Calculated properties

Calculations on an O_F center (5-fold site) in K₂ZrF₆ (C2/c, monoclinic) (on 1 of 24 sublattice sites) with WC (remark: doubtful) yield a calculated widest gap near the Fermi level of 3.623 eV.

With PET-OMat-S (machine-learned potential), we obtain for a neutral v_Co center (site 1 of 2) in Fe₅Co₃ (P4/mmm, tetragonal) (Fe-rich limit, 32-atom supercell) a defect formation energy of 1.6 eV.

Calculations on a neutral Pd vacancy (site 4 of 4) in MgHf2Pd9 (P4/mmm) (24-atom cell, from the pure elements) with r2SCAN meta-GGA yield a defect formation energy of 1.8 eV.

Calculations on fluorite-type CoSi2 (Fm-3m) with OFR2 yield a density of states within about 0.4 eV of the Fermi level of 0.372 states/eV per atom.